Computed values

| Crystal | Symmetry | Case | Theory | Remark | Electron band mass [m0] |
|---|---|---|---|---|---|
| C8H12N4 | P-1 | +2.4% uniaxial strain along [001], other dimensions held | rVV10 | doubtful | 4.05 |
| TlYbSe2 | No. 194 | on the lattice of CsYbSe2 | GGA-PBEsol | doubtful | 1.37 |
| TiCl2 | Fmm2 | +1% biaxial strain in the (010) plane | r2SCAN+rVV10 | doubtful | 1.24 |
| Sc2CO | R-3m | - | GGA-PBEsol | - | 0.40 |
| AgBC4N4 | No. 215 | at 3 GPa | WC | - | 2.96 |
| Au2CdGeS4 | Pmn21 | -1.6% biaxial strain in the (100) plane | r2SCAN meta-GGA | - | 0.56 |
| 2H-WSe2 | - | +1.12% shear strain between [11-20] and [1-100] | GFN1-xTB (tight binding) | doubtful | 0.57 |
| Ga4AlAs5 | I-4 | +1% biaxial strain in the (001) plane | r2SCAN meta-GGA | - | 0.07 |